{"compound": "PdAg3Au2Sn2", "space_group": "Pm, monoclinic", "system": "+1% (010) biaxial strain", "method": "PBE", "electronic density of states near the Fermi level (within about 0.2 eV) [states/eV per atom]": 0.305, "E(ε) − E(0) [meV per atom]": 0.972, "average in-plane normal stress (+ tensile, − compressive) [GPa]": 0.922}